Within r²SCAN, a (100)-oriented Ga₂Sc₂La surface (I4/mmm) (6.6 Å film) is found to have a work function of 3.20 eV. The (001) surface of V2Rh3 (Immm) (6.9 Å film) was studied in r²SCAN+SOC, where its work function equals 4.13 eV. Within r²SCAN+rVV10, the Vac_{Ag}⁰ defect in a sheet of CoAgCl₃ (20-atom cell) (remark: not the ground state) is found to have a work function of 6.72 eV. Within HSE06, a (101̄0)-oriented Zn₃Au₂ surface (P3̄m1) (11.1 Å film) is found to have a work function of 4.38 eV. a (110)-oriented CuNiYLa surface (F4̄3m) (7.3 Å film) was studied in PBEsol, where its work function equals 3.02 eV. a (112̄0)-oriented Al₂CrV₃C₂ surface (P3m1) (7.2 Å film) was studied in PBEsol, where its work function equals 3.95 eV. a (100)-oriented CuCsF₃ surface (P4/mbm) (12.9 Å film) was studied in LDA (remark: doubtful), where its work function equals 5.94 eV. Within LDA, a (010)-oriented AgCaGe₂ surface (P2₁/m) (8.5 Å film) is found to have a work function of 4.20 eV.